DFT-r2SCAN gives Al16Co3Sc4 in P4/mmm, no. 123 a theoretical density of 3.62 g/cm³, a decomposition energy ΔEd (compound minus competing phases) of 41 meV per atom, an E_coh per atom of 4.28 eV per atom and a DOS at EF of 0.31 per eV per atom. r2SCAN+rVV10 predicts that Sn2In6Pd in C2, no. 5 has a theoretical density of 7.53 g/cm³, a decomposition energy ΔEd (compound minus competing phases) of 53 meV per atom, an E_coh per atom of 3.15 eV per atom and a DOS at EF of 0.39 per eV per atom. DFT-r2SCAN gives Ti2Hf2C3 in C2/m, no. 12 a theoretical density of 8.91 g/cm³, a decomposition energy ΔEd (compound minus competing phases) of 13 meV per atom, an E_coh per atom of 7.38 eV per atom and a DOS at EF of 0.34 per eV per atom. DFT-r2SCAN gives HgTmO in P4/nmm, no. 129 a theoretical density of 11.46 g/cm³, a decomposition energy ΔEd (compound minus competing phases) of -16 meV per atom and a DOS at EF of 0.23 per eV per atom. r2SCAN+rVV10 gives ordered Mg0.75Zn0.25Te in P-43m, no. 215 a theoretical density of 4.20 g/cm³, a decomposition energy ΔEd (compound minus competing phases) of 15 meV per atom and an E_coh per atom of 3.02 eV per atom. r2SCAN+U predicts that Mn2VO5 in Pnma has a theoretical density of 4.06 g/cm³. DFT-r2SCAN gives Ga2GeO4 in Ama2, no. 40 a theoretical density of 4.45 g/cm³, a decomposition energy ΔEd (compound minus competing phases) of 124 meV per atom and an E_coh per atom of 4.75 eV per atom. r2SCAN+U gives Rb3CuO2 in P21/c a theoretical density of 4.14 g/cm³ and a decomposition energy ΔEd (compound minus competing phases) of -70 meV per atom.